Calculated properties

Calculations on Al(Me-amd) adsorbed on Al-terminated RuAl(100) (Me-amd: N,N'-dimethylacetamidinate) with rev-vdW-DF2 yield a shortest Al(adsorbate)–Al(surface) bond length of 2.53 angstrom, a d(N_ads–Al_surf), shortest of 2.05 angstrom, a d(C_ads–Al_surf), shortest of 2.04 angstrom, a d(Al–N) in the adsorbate of 1.96 angstrom, a maximum C–N bond distance in the adsorbate of 1.55 angstrom and a d(Al–C) in the adsorbate of 2.50 angstrom.
Calculations on Al(CH₃CH(CH₂)CH₃)Cl₂ adsorbed at the Al/Sc-terminated (111) face of Al₃Sc with rev-vdW-DF2 yield a shortest Al(adsorbate)–Al(surface) bond length of 2.63 angstrom, a d(Al_ads–Sc_surf), shortest of 3.18 angstrom, a d(Cl_ads–Sc_surf), shortest of 2.66 angstrom, a d(Cl_ads–Al_surf), shortest of 2.77 angstrom, a d(Al–C) in the adsorbate of 1.98 angstrom and a maximum C-C bond length within the adsorbate of 1.54 angstrom.
Calculations on Al(N(CH3)2)2I adsorbed on Al-terminated θ-CuAl2(001) with rev-vdW-DF2 yield a shortest Al(adsorbate)–Al(surface) bond length of 2.62 angstrom, a d(N_ads–Al_surf), shortest of 2.02 angstrom, a maximum Al–N bond distance in the adsorbate of 1.97 angstrom, a maximum C–N bond distance in the adsorbate of 1.49 angstrom and a d(Al–I) in the adsorbate of 2.56 angstrom.